First-principles data

Compound, Symmetry, Case, Theory, Remark, Result, experiment
HfSi4C5, I-4m2, -, DFT-PBE, -, directional harmonic mean hole mass ⟨1/mh*⟩⁻¹ 0.690 m_e, -
CdZn2S3, P3m1, +1.6% biaxial strain in the (0001) plane, Stillinger-Weber (force field), -, atomic volume 21.7 A^3/atom, -
InScAl4N6, P3m1, -, hybrid DFT (HSE06), -, calculated minimum direct band gap 2.799 eV, -
2H-WSSe, -, +2% biaxial strain parallel to (0001), PBE+D3(BJ), -, atomic volume 19.2 A^3/atom, -
BiGaO3, C2/m, -, DFT-PBEsol, -, electron effective mass 0.55 m_e, -
Cu2InGaO4, P-3m1, +2.4% biaxial strain in the (0001) plane, DFT-PBEsol, -, atomic volume 12.7 A^3/atom, -
Pb2ZrSnO6, Pmm2, -, DFT (LDA), doubtful: it includes the strain energy of another functional's geometry, relative energy E_rel (reference: Imm2 ordering) 8.700 meV per atom, -
ordered Hf0.5Zr0.5Se2, I-4m2, "[001] axis strained by +3%, remaining dimensions unchanged", DFT-PBEsol, -, lowest zone-center optical phonon frequency (negative if imaginary) -26.09 cm-1, -
Pb6W2O10Br3Cl, Amm2, uniaxial [001] strain of +2%, PET-OMat-S (machine-learned potential), -, atomic volume 20.4 A^3/atom, -
hcp tantalum metal, P6_3/mmc, -, DFT-PBEsol, -, "mass density 16.59 g/cc; ⟨dNN⟩ 2.867 Å; lattice parameter a 2.867 Å; lattice parameter c 5.090 Å; ⟨dNN⟩ (Ta site, 12-fold coordination) 2.951 Å", "Ta (cubic, Im-3m): density 16.6 g/cm³"
CoNi2Si6, Immm, -, MACE-MPA-0 (machine-learned potential), -, atomic volume 13.2 A^3/atom, -
NbTa5C6, P-3m1, -, DFT-PBEsol, -, atomic volume 11.0 A^3/atom, -